PuPt5 (space group P6/mmm) | r2SCAN | largest local spin moment inside an integration sphere 4.85 μB
CrMo2Te2Se4 (space group Pc, no. 7) | r2SCAN+rVV10 | largest local spin moment inside an integration sphere 2.83 μB
FeInGaO4 (space group Imma, no. 74) | r2SCAN+U | largest local spin moment inside an integration sphere 3.50 μB | energy change from the most favourable altermagnetic order to the most favourable competing order -4.4 meV per magnetic atom
CaZrFe2Si2C (space group Cm, no. 8) | r2SCAN | largest local spin moment inside an integration sphere 1.50 μB
Ti5VRh6 (space group Immm, no. 71) | r2SCAN | largest local spin moment inside an integration sphere 1.61 μB
Co3ZnAl4 (space group P4/mmm, no. 123) | r2SCAN | largest local spin moment inside an integration sphere 0.85 μB
La2Mn2Zn15 (space group R-3m, no. 166) | r2SCAN | largest local spin moment inside an integration sphere 3.89 μB
La4Mg3Co2 (space group P2/m, no. 10) | r2SCAN | largest local spin moment inside an integration sphere 1.31 μB
V6PtGe (space group Pm-3) | r2SCAN | largest local spin moment inside an integration sphere 0.54 μB
Na3Cu(CO3)(PO4) (space group P21/m, no. 11) | r2SCAN+U | largest local spin moment inside an integration sphere 0.73 μB
EuAg2GeSe4 (space group I222, no. 23) | r2SCAN+rVV10 | largest local spin moment inside an integration sphere 6.90 μB
Mg2MnN3 (space group Cmc21) | r2SCAN | largest local spin moment inside an integration sphere 1.62 μB | energy change from the most favourable altermagnetic order to the most favourable competing order -76 meV per magnetic atom